When monoclinic RbNaH2O2 (Pm) (-2% uniaxial strain along [001]) is calculated with HSE06@PBE, the calculated energy gap is 4.36 eV. We ran DFT-PBE on Hf3Zr3TiN7 (I4mm) (-1.2% biaxial strain in the (100) plane) and found that its c lattice constant is 31.28 angstrom, its density ρ is 9.903 g cm⁻³, its average distance from each atom to its closest neighbor is 2.205 angstrom, its shortest Zr–neighbor distance in the first coordination shell is 2.155 angstrom, its largest Zr–ligand distance in the first coordination shell is 2.308 angstrom and its εzz (z normal to the (100) plane) is 0.802 %. We ran DFT-PBEsol on Sr3Nb2SnO9 (P-3m1) and found that its calculated energy gap is 0.00 eV. We ran DFT-PBE on monoclinic GeSi3O8 (C2/m) and found that its density ρ is 4.667 g cm⁻³, its average distance from each atom to its closest neighbor is 1.788 angstrom, its unit-cell parameter a is 8.575 angstrom, its lattice parameter b is 5.499 angstrom, its c lattice constant is 4.299 angstrom and its ∠(a, c) of the conventional cell is 90.50 deg. When Mo3NbS8 (Pmm2) is calculated with vdW-DF-C09, the cell volume per atom is 17.5 Å³ per atom. When GaAlNSb (R3m) is calculated with revTPSS (remark: doubtful: it includes the strain energy of another functional's geometry), the formation energy is -0.29 eV atom⁻¹. When rhombohedral Cu3SbTe4 (R3m) (at 1.5 GPa) is calculated with DFT-r2SCAN, the cell volume per atom is 27.2 Å³ per atom. When phenacite-type trigermanium tetranitride is calculated with PW91 (remark: doubtful), the mh* (harmonic average over directions) is 6.748 m0. When monoclinic PbSiBr6 (C2) is calculated with PBE+D3(BJ), the formation energy is -0.91 eV atom⁻¹. We ran DFT-PBEsol on orthorhombic ZnTe2O5 (Pbcn) and found that its compression modulus is 68 GPa. We ran HSE06@PBE on a two-dimensional (2D) nanosheet of InTeI (+0.75% uniaxial strain along a shortest lattice vector) and found that its electron affinity is 4.02 eV. We ran DFT-r2SCAN on hexagonal WMo2C3 (P-6m2) (remark: without LO-TO splitting) and found that its highest phonon wavenumber at q = 0 (without LO–TO splitting) is 716 1/cm.